- Li2NbO6Ta (R3), +1.5% equibiaxial strain in (10-10): PBEsol energy relative to the unstrained cell 1.838 meV/atom, mean in-plane stress, positive in tension 2.068 GPa
- C4GeSi4Sn (P3m1), -2% equibiaxial strain in (10-10): r2SCAN volume 12.8 Å³/atom
- YNbN2Br2, sheet: TPSS (remark: doubtful) ionization energy 6.75 eV
- MoO6W (P4/mmm), at p = 7.5 GPa: optB88-vdW volume 13.6 Å³/atom
- Al4P3As (Amm2): PBE lattice constant a 3.932 Å, lattice constant b 7.865 Å, lattice constant c 11.12 Å, density 2.663 g/cm³, mean distance to the nearest neighbour 2.395 Å
- Al2InN5Sc2 (C2/c): PBEsol mean electron mass 0.45 m_e
- HfSiO4 (I-4m2), on the lattice of HfTiO4: SevenNet-l3i5 (machine-learned potential) lowest optical phonon at the zone centre (negative if imaginary) -302.4 cm⁻¹
- K2NbO6Ta (R3m): PBE density 5.634 g/cm³, mean distance to the nearest neighbour 2.093 Å, lattice constant a 5.710 Å, lattice constant c 14.03 Å, mean distance from the K site to its 6 nearest neighbours 2.822 Å
- Ir3La (R-3m), +1.6% equibiaxial strain in (0001): PET-MAD-S 1.6 (machine-learned potential) volume 19.0 Å³/atom
- CGeSn2 (Pmn2_1): PBE+D3 density of states within about 0.2 eV of the Fermi level 0.085 states/eV per atom
- Mg2SnO4 (Pbam): HSE06@PBE calculated smallest direct gap 4.371 eV
- As3GaIn2 (Imm2), [001], [100] shear strain component = +4.5%: HSEsol (remark: doubtful: the gap is so narrow that the bands may be crossed or inverted) calculated smallest direct gap 0.043 eV
- Co3Fe4Ni (Cmmm), -1.5% equibiaxial strain in (001): r2SCAN density of states within about 0.2 eV of the Fermi level 0.821 states/eV per atom, spin polarisation near the Fermi level -70.14 %, largest spin moment on one atom 2.980 μB
- Au2In3Pd (R3m), +0.5% equibiaxial strain in (0001): PBE density of states within about 0.2 eV of the Fermi level 0.410 states/eV per atom, mean in-plane stress, positive in tension 0.449 GPa
- BaCaO6Sn2 (P4/mmm): PBE calculated band gap 0.89 eV
- GeHfNi3Si3 (Pm): PBE volume 13.9 Å³/atom
- Bi4IO4P (C2/m), -1% equibiaxial strain in (010): PBEsol volume 19.0 Å³/atom
- perovskite cesium cadmium fluoride: PET-MAD-S 1.6 (machine-learned potential) volume 17.9 Å³/atom
- tantalum disilicide (Fm-3m): MACE-MPA-0 (machine-learned potential) energy relative to the Fddd structure 954.2 meV/atom
- ilmenite-type ZnSiO3 (R-3): PBE mean electron mass 0.33 m_e
- Ce2STe (P4/mmm), -1% equibiaxial strain in (100): PBEsol volume 26.1 Å³/atom
- GaCuInO4 (R3m), at 7.5 GPa: PBEsol lattice constant a 3.334 Å, lattice constant c 24.18 Å, density 6.679 g/cm³, mean distance to the nearest neighbour 1.944 Å, mean distance from the Cu site to its 4 nearest neighbours 1.940 Å
- Mo2S3Se5W2 (P3m1), -1.5% equibiaxial strain in (0001): PET-OMat-S+D3(BJ) (machine-learned potential) volume 18.5 Å³/atom
- Hf3S10Zr2 (C2/m): PBE+D3(BJ) (remark: doubtful) mean electron mass 0.58 m_e
- Mg3O4Zn (Imm2), uniaxial [100] strain of -1%: HSE06@PBE calculated smallest direct gap 4.305 eV
- CsLiNbO6Ta (R3m): revPBE volume 14.7 Å³/atom
- Hg2S3Sn (P-3m1): PET-OMat-S (machine-learned potential) energy of formation -0.13 eV/atom
- lithium cobalt phosphate (R-3): revPBE (remark: doubtful: it includes the strain energy of another functional's geometry) energy of formation -1.72 eV/atom
- O4SiW (Cmmm): PBE volume 9.6 Å³/atom
- hexagonal close-packed rhodium: PBE lowest optical phonon at the zone centre (negative if imaginary) 149.5 cm⁻¹
- barium hydride chloride (P4/nmm): RPBE lowest optical phonon at the zone centre (negative if imaginary) 70.86 cm⁻¹, mean electronic relative permittivity 3.384, long-wavelength refractive index (mean over directions) 1.840, birefringence (extraordinary less ordinary index) -0.022
- BNbO4 (I41/amd): r²SCAN+D3(BJ) static permittivity 16.5